1. freestanding (100)-oriented cubic Fm-3m ZrO$_2$ thin film with a thickness of 4 cation layers, clean surface: HSE06 on r2SCAN+rVV10 geometries (remark: not checked against measurements; the film left that phase as it relaxed, and what it became depends on the search) surface excess energy per unit area relative to the parent crystal, averaged over both sides 1.074 J m-2, ΔE vs. bulk monoclinic (P21/c) 602.3 meV per cation, size of the vacuum-level shift from one face to the other 0.00 eV
2. freestanding HfO$_2$ membrane with (101) faces and 8 cation layers, derived from the polar oIII polymorph (Pca2_1), polarization axis c, +1.5% applied biaxial strain, adsorbate-free: HSE06 on r2SCAN+rVV10 geometries (remark: not checked against measurements; includes the effect of the field from its faces' net charge; it may have no barrier to the lower form; only metastable) (E$_{slab}$ − N·E$_{bulk}$)/(2A), with E$_{bulk}$ at the same strain as the slab 1.835 J m-2, energy with respect to strain-free monoclinic bulk (P21/c) 624.8 meV per cation
3. freestanding Hf$_{0.5}$Zr$_{0.5}$O$_2$ membrane with (011) faces and 7 cation layers, derived from the polar oIII polymorph (Pca2_1), polar axis along c, alternating Hf and Zr planes, clean surfaces: r2SCAN on r2SCAN+rVV10 geometries (remark: not checked against measurements; includes the effect of the field from its faces' net charge; it may have no barrier to the lower form; only metastable) surface excess energy per unit area relative to the parent crystal, averaged over both sides 1.788 J m-2, ΔE vs. bulk monoclinic (P21/c) 652.2 meV per cation